Simulation summary

| Formula | Symmetry | Case | Method | Remark | Result |
|---|---|---|---|---|---|
| ordered Mg₀.₅Cd₀.₅S₀.₅Se₀.₅ | Pmc2₁, no. 26 | arsenic on the selenium site (AsSe), 1-in-8 replacement | PBEsol | - | net spin moment of the cell 1 μB; largest spin moment on one atom 0.382 μB |
| Ga4Al3As7 | C2 | neutral Ga vacancy (site 1 of 2), 28-atom cell | LDA | doubtful: the moment doesn't fit the electron count, so bands are partly filled on this k-mesh | net spin moment of the cell 0.544 μB; largest spin moment on one atom 0.139 μB |
| Fe₂P₂O₇ | C2/m, no. 12 | antimony on the phosphorus site (SbP), 1-in-6 replacement | r²SCAN | - | net spin moment of the cell 24 μB; largest spin moment on one atom 3.609 μB |
| ordered Sr₀.₅Ca₀.₅O | P4/mmm, no. 123 | nitrogen on the oxygen site (NO) (next to 2 Ca and 4 Sr), 1-in-16 replacement | r²SCAN | - | net spin moment of the cell 1 μB |
| MnFe₃PdNi | Pm, no. 6 | cobalt on the palladium site (CoPd), 1-in-6 replacement | HSE12s | doubtful: a reported test of magnetic order or of stability may not show what is said of it | net spin moment of the cell 91.57 μB; largest spin moment on one atom 4.141 μB |
| ordered In₀.₅Ga₀.₅P | R3m, no. 160 | neutral vacant phosphorus site (VP) (site 7 of 8), cell size N_atoms = 48 | HSE06 | doubtful | net spin moment of the cell 0.500 μB; largest spin moment on one atom 0.050 μB |
| c-Si | - | iridium on a lattice site (IrSi), 1-in-54 replacement | PBEsol+SOC | doubtful: the moment doesn't fit the electron count, so bands are partly filled on this k-mesh | net spin moment of the cell 0.732 μB; largest spin moment on one atom 0.187 μB; largest orbital moment on one atom, in size 0.057 μB |
| wolframite-type InVO4 | P2/c | Br substituting for O (2-fold site), 1 in 16 | r²SCAN | - | net spin moment of the cell 1 μB; largest spin moment on one atom 0.797 μB |
| ordered Mg₀.₂₅Cd₀.₅Hg₀.₂₅S | I-42m, no. 121 | silver on the magnesium site (AgMg), 1-in-4 replacement | AM05 | doubtful | net spin moment of the cell 0.333 μB; largest spin moment on one atom 0.060 μB |
| ordered HfS₀.₇₅SeTe₀.₂₅ | Pm, no. 6 | neutral vacant sulfur site (VS) (site 2 of 3), cell size N_atoms = 24 | PBEsol | doubtful: the moment doesn't fit the electron count, so bands are partly filled on this k-mesh | net spin moment of the cell 1.504 μB; largest spin moment on one atom 0.522 μB |
| ZrS₃ | P2₁/m, no. 11 | lead on the zirconium site (PbZr), 1-in-8 replacement | r2SCAN+D3(BJ) | - | net spin moment of the cell 2 μB; largest spin moment on one atom 0.235 μB |
| pyrite-type PtP2 | Pa-3 | neutral P vacancy, 24-atom cell | LDA | doubtful: the moment doesn't fit the electron count, so bands are partly filled on this k-mesh | net spin moment of the cell 0.632 μB; largest spin moment on one atom 0.148 μB |
| scheelite-type BaWO₄ | - | indium on the tungsten site (InW), 1-in-8 replacement | optB86b-vdW | - | net spin moment of the cell 2.995 μB; largest spin moment on one atom 0.520 μB |
| monoclinic fergusonite LuNbO₄ | - | calcium on the lutetium site (CaLu), 1-in-4 replacement | WC | doubtful: the moment doesn't fit the electron count, so bands are partly filled on this k-mesh | net spin moment of the cell 0.791 μB; largest spin moment on one atom 0.057 μB |
| KNbO3 | Amm2 | Ir substituting for Nb, 1 in 6 | r2SCAN+D3(BJ)-ATM | - | net spin moment of the cell 2 μB; largest spin moment on one atom 0.830 μB |
| CuSiO3 | Pmma | Se substituting for O (2-fold site), 1 in 18 | optB88-vdW | not the ground state | net spin moment of the cell 6 μB; largest spin moment on one atom 0.639 μB |
| ordered In₀.₃₇₅Al₀.₆₂₅P | R3m, no. 160 | neutral vacant phosphorus site (VP) (site 6 of 8), cell size N_atoms = 48 | PBEsol | doubtful | net spin moment of the cell 0.500 μB; largest spin moment on one atom 0.051 μB |
| Sr₂Cu₂HfSe₅ | C2/m, no. 12 | cobalt on the copper site (CoCu), dopant: Co, 16.7% | SOGGA | - | net spin moment of the cell 2 μB; largest spin moment on one atom 1.767 μB |
| Ba₃Y₄O₉ | R3, no. 146 | gold on the yttrium site (AuY) (site 4 of 4), dopant: Au, 25% | PBEsol | - | net spin moment of the cell 2 μB; largest spin moment on one atom 0.833 μB |
| Fr₂NaRhF₆ | Fm-3m, no. 225 | lead on the sodium site (PbNa), 1-in-4 replacement | PBEsol | - | net spin moment of the cell 1 μB; largest spin moment on one atom 0.227 μB |
| β-MgMoO₄ | C2/m, no. 12 | indium on the molybdenum site (InMo) (site 1 of 2), 1-in-4 replacement | PBEsol | - | net spin moment of the cell 2.999 μB |
| Zr2CoPt3Si4 | P-4m2 | neutral Si vacancy (site 2 of 3), 40-atom cell | PBEsol | doubtful | net spin moment of the cell 0.000 μB |
| Zr₃N₄ | R-3m, no. 166 | neutral vacant zirconium site (VZr) (6-fold site), cell size N_atoms = 28 | DD-RSH-CAM | doubtful | net spin moment of the cell 2 μB |
| ordered Mg₀.₇₅Hg₀.₂₅Te | P-43m, no. 215 | indium on the mercury site (InHg), 1-in-4 replacement | Hartree-Fock | doubtful | net spin moment of the cell 1 μB |
| Cu₂As₂ClF₉ | P1, no. 1 | middle pair | r2SCAN+D3(BJ) | not the ground state | net spin moment of the cell 4 μB; largest spin moment on one atom 0.787 μB |
| K₂HgTe₂ | Ibam, no. 72 | bismuth on the tellurium site (BiTe), 1-in-12 replacement | r²SCAN | - | net spin moment of the cell 1 μB; largest spin moment on one atom 0.396 μB |
| CaMg₃O₄ | Pmmm, no. 47 | nitrogen on the oxygen site (NO) (site 2 of 3), 1-in-16 replacement | r²SCAN | - | net spin moment of the cell 1 μB; largest spin moment on one atom 0.688 μB |
| Cd₄Hg₃S₆Se | R3m, no. 160 | neutral vacant sulfur site (VS) (site 6 of 6), cell size N_atoms = 42 | BLYP | - | net spin moment of the cell 0.003 μB; largest spin moment on one atom 0.001 μB |
| Co2FeAl | Fm-3m | Cd substituting for Al, 1 in 8 | TASK | doubtful | net spin moment of the cell 43.69 μB |
| Mg₃Cd₂HgS₆ | Cm, no. 8 | neutral vacant cadmium site (VCd) (site 2 of 2), cell size N_atoms = 36 | LDA | doubtful: the moment doesn't fit the electron count, so bands are partly filled on this k-mesh | net spin moment of the cell 1.569 μB; largest spin moment on one atom 0.196 μB |
| Rb₂MnBr₄ | I4/mmm, no. 139 | barium on the rubidium site (BaRb), 1-in-8 replacement | r²SCAN | doubtful | net spin moment of the cell 0.054 μB; largest spin moment on one atom 4.380 μB |
| FrTl₃I₄ | Cmmm, no. 65 | zinc on the thallium site (ZnTl) (site 1 of 2), 1-in-12 replacement | r²SCAN | - | net spin moment of the cell 1 μB; largest spin moment on one atom 0.530 μB |